formula  case  method  remark  bond dissociation energy at 0 K [eV]
gas-phase dissociation SnMe3(dmae) → SnMe3 + dmae  dmae: 2-dimethylaminoethoxo  ωB97M-V//ωB97X-D3(BJ)  not checked against measurements  3.62
gas-phase bond fission of TiI₃ yielding TiI₂ + I  -  ωB97M-V//ωB97X-D3(BJ)  not checked against measurements  2.61
gas-phase bond fission of CHFBrI yielding CHFI + Br  -  B2GP-PLYP-D3(BJ)//ωB97X-D3(BJ)  not checked against measurements  2.68
gas-phase bond fission of CH₃OO yielding OCH₃ + O  parent molecule: methylperoxyl radical  B2GP-PLYP-D3(BJ)//ωB97X-D3(BJ)  not checked against measurements  2.45
gas-phase dissociation AlCl2(dmae) → AlCl(dmae) + Cl  dmae: 2-dimethylaminoethoxo  PBE0-D3(BJ)//ωB97X-D3(BJ)  not checked against measurements  5.28
gas-phase dissociation SiMe3(OH) → SiMe2(OH) + CH3  -  ωB97M-V//ωB97X-D3(BJ)  not checked against measurements  4.05
gas-phase bond fission of RhH(CO) yielding Rh(CO) + H  -  ωB97M-V//ωB97X-D3(BJ)  not checked against measurements  2.64
the gas-phase dissociation CHCl2I → CCl2I + H  -  r2SCAN-D4//ωB97X-D3(BJ)  not checked against measurements  3.65
gas-phase dissociation AlMe(hfac) → Al(hfac) + CH3  hfac: hexafluoroacetylacetonato  PBE0-D3(BJ)//ωB97X-D3(BJ)  not checked against measurements  3.07
the gas-phase dissociation Co(MeCp)(CO) → Co(MeCp) + CO  -  B2GP-PLYP-D3(BJ)//ωB97X-D3(BJ)  not checked against measurements; spin-contaminated  2.15
gas-phase dissociation TeH(OSiMe3) → TeH + OSiMe3  -  B2GP-PLYP-D3(BJ)//ωB97X-D3(BJ)  not checked against measurements  2.70
gas-phase dissociation BMe3(PH3) → BMe3 + PH3  -  r2SCAN-D4//ωB97X-D3(BJ)  not checked against measurements  0.08
gas-phase bond fission of ZnBrI yielding ZnBr + I  -  PBE0-D3(BJ)//ωB97X-D3(BJ)  not checked against measurements  3.20
gas-phase bond fission of BOCl yielding BO + Cl  -  r2SCAN-D4//ωB97X-D3(BJ)  not checked against measurements  5.07
gas-phase dissociation SeEtCl → SeEt + Cl  -  ωB97M-V//ωB97X-D3(BJ)  not checked against measurements  2.67
the gas-phase dissociation Ru(PhEt)(chd) → Ru(PhEt) + chd  PhEt: ethylbenzene, chd: 1,3-cyclohexadiene  r2SCAN-D4//ωB97X-D3(BJ)  not checked against measurements  3.75
gas-phase dissociation Ru(acac)2(CO) → Ru(acac)2 + CO  acac: acetylacetonato  r2SCAN-D4//ωB97X-D3(BJ)  not checked against measurements  2.03
gas-phase dissociation Zn(OH)(iPr-amd) → Zn(OH) + iPr-amd  iPr-amd: N,N'-diisopropylacetamidinato  ωB97M-V//ωB97X-D3(BJ)  not checked against measurements  3.73
gas-phase bond fission of ScHCl₂ yielding ScCl₂ + H  -  ωB97M-V//ωB97X-D3(BJ)  not checked against measurements  2.97
gas-phase dissociation WF5(OtBu) → WF5 + OtBu  -  r2SCAN-D4//ωB97X-D3(BJ)  not checked against measurements  4.29
gas-phase dissociation SiMe2(iBu) → SiMe(iBu) + CH3  -  B2GP-PLYP-D3(BJ)//ωB97X-D3(BJ)  not checked against measurements  2.67
gas-phase dissociation n-C3F7I → CF3CFCF2I + F  parent molecule: heptafluoro-1-iodopropane  ωB97M-V//ωB97X-D3(BJ)  not checked against measurements  4.92
gas-phase dissociation SnMe2(OH)2 → SnMe2(OH) + OH  -  ωB97M-V//ωB97X-D3(BJ)  not checked against measurements  4.05
gas-phase dissociation InMeI → InI + CH3  -  ωB97M-V//ωB97X-D3(BJ)  not checked against measurements  0.69